compound	symmetry	case	method	remark	result
GaZn2Ir4Ti	P4/mmm, #123	hafnium substitutional on titanium (Hf(Ti)), site fraction 1/4	MACE-MPA-0 (machine-learned potential)	-	substitution energy -0.1 eV
Pt2Se3Te	P3m1	neutral Pt vacancy (site 2 of 4), 36-atom cell, from the pure elements	r2SCAN	doubtful: it includes the strain energy of another functional's geometry	formation energy E_f 2.2 eV
In4AgCu3Hf4Mg4	P-43m, #215	-	r2SCAN	-	formation energy per atom -0.1 eV atom⁻¹
MnY6As2	P31m, #157	zinc substitutional on arsenic (Zn(As)), site fraction 1/6	PBEsol	-	substitution energy 2.5 eV
MgZn3SSe3	Cm	(010) surface, 10.0 Å film	HSE06	-	electron affinity 3.3 eV
Pd2LaMg	R-3m, #166	(11-20) slab, 9.0 Å thin film	optB88-vdW	-	work function 3.3 eV
ZnCu3Ni4	I4/mmm, #139	(100) slab, 5.9 Å thin film	PBEsol	doubtful	electronic DOS in a window of about ±0.2 eV centered on the Fermi energy 1.482 states/eV per atom
Sn3GeSi2	Cm, #8	(010) slab, 8.5 Å thick hydrogen-passivated film	HISS	doubtful: this k-mesh is coarse for a metal	ionization potential 5.1 eV
Ni2Mo	I4/mmm, #139	(001) slab, 21.5 Å thin film	vdW-DF3-opt1	-	electronic DOS in a window of about ±0.2 eV centered on the Fermi energy 1.024 states/eV per atom
Cu2RbBr3	Cmcm, #63	sulfur substitutional on bromine (S(Br)) (4-fold site), site fraction 1/12	HSE06	-	cell parameter a 9.860 angstrom; b-axis length 12.88 angstrom; c-axis lattice parameter 5.561 angstrom; average of the 4 shortest interatomic distances from the doping site 2.255 angstrom; relative change in volume per atom -1.953 %
RuCaO4	I41/amd, #141	magnesium substitutional on calcium (Mg(Ca)), site fraction 1/6	MACE-MPA-0 (machine-learned potential)	-	substitution energy 2.1 eV
ZnAgScY	F-43m, #216	(110) slab, 9.8 Å thin film	r2SCAN	-	work function 3.6 eV